1. rhombohedral CuRh [R-3m], 2 + 2 superlattice: GGA-PBEsol density 10.94 g/cm3, mean nearest-neighbor separation 2.557 Å, lattice parameter along the a axis 2.634 Å, c-axis length 25.22 Å, average distance from Rh to its 12 nearest neighbors 2.633 Å, average distance from Cu to its 12 nearest neighbors 2.596 Å
2. monoclinic ordered Ta0.5Nb0.5As0.5P0.5 [Pm], 2 + 2 superlattice: GGA-PBE D(E) averaged from about 0.4 eV below to about 0.4 eV above EF 0.243 states/eV per atom
3. fcc nickel: LDA magnetization M 0.59 μB per atom [expt.: saturation moment per atom = 0.6 μB (bulk)]
4. InAlP2 [Pmc21]: GGA-PBEsol volume per atom 22.7 Å3/atom
5. ordered GaTe0.5Se0.5, ultrathin sheet: HSE06@PBE theoretical Eg 1.93 eV
6. trigonal ordered Hf0.5Zr0.5Br1.5Cl1.5 [P31m], 1 + 1 superlattice: PBE+D3(BJ) density 4.481 g/cm3, mean nearest-neighbor separation 2.580 Å, lattice parameter along the a axis 6.587 Å, c-axis length 6.074 Å, average distance from Zr to its 8 nearest neighbors 2.726 Å, average distance from Hf to its 8 nearest neighbors 2.705 Å
7. triclinic ordered YTa0.5Nb0.5O4 [P1], 1 + 1 superlattice: PBE0@PBE theoretical Eg 5.54 eV
8. BaSrMnWO6 [F-43m], 1 + 1 superlattice: r²SCAN maximum site-projected spin moment 4.115 Bohr magnetons
9. SnSSe, ultrathin sheet, two layers, turned 180°, Se over Se: revPBE+D3 (remark: doubtful) ionization potential (IP) 6.58 eV
10. tetragonal CoNiCu2 [P4mm]: EAM (force field) elastic stiffness constant C44 92.94 GPa, νH 0.298, polycrystalline longitudinal sound velocity 5.005 km/s, polycrystalline transverse sound velocity 2.685 km/s, Debye temperature (elastic) 396.2 K
11. zinc-blende GaAs [F-43m]: GGA-PBEsol theoretical Eg 0.34 eV [expt.: band gap = 1.35 eV (ZnS type, 298 K)]
12. monoclinic FeRuSiP [Pm], 1 + 1 superlattice: GGA-PBEsol formation energy from the elements -0.63 eV per atom
13. trigonal NbMoSe2S2 [P3m1], 4 + 4 superlattice: PBE+D3(BJ) formation energy from the elements -0.91 eV per atom
14. molybdenum disulphide, ultrathin sheet, two layers, parallel, S over a hollow: LDA (remark: doubtful) ionization potential (IP) 5.33 eV
15. orthorhombic CoNiB2 [Amm2]: SevenNet-l3i5 (machine-learned potential) G_VRH 91.83 GPa, VRH Young's modulus 248.9 GPa, ω_max(Γ) of the simulation cell 691.6 cm⁻¹
16. BiSbTe3, sheet: LDA E_vac − E_CBM 4.57 eV